{"compound": "6-atom Mn cluster on Ru(0001) covered by a full monolayer of H in fcc hollow sites", "system": "lowest heaped or upright form", "method": "r2SCAN+rVV10", "smallest Mn-Mn separation within the cluster [Å]": 2.38, "minimum distance to surface H atoms [Å]": 1.95, "Σq_Bader over the cluster atoms [e]": 2.60, "Σm_Hirshfeld over the cluster atoms (spin only) [μB]": 1.4, "energy to detach the cluster from the support with its shape held frozen (positive if bound) [eV]": 10.46}